Simulation summary

When lanthanum molybdenum oxide (La<sub>6</sub>MoO<sub>12</sub>) (space group R-3, No. 148) is calculated with r²SCAN, the mass per unit volume is 6.13 g/cm3, the signed distance to the hull of all other phases (positive above) is 6 meV per atom and the cohesive energy E<sub>c</sub> is 6.76 eV per atom.

When zirconium aluminum carbide (Zr<sub>3</sub>AlC<sub>4</sub>) (space group Pm-3m, No. 221) is calculated with r²SCAN, the mass per unit volume is 5.81 g/cm3, the signed distance to the hull of all other phases (positive above) is 330 meV per atom, the cohesive energy E<sub>c</sub> is 6.88 eV per atom and the Fermi-level density of states is 0.38 per eV per atom.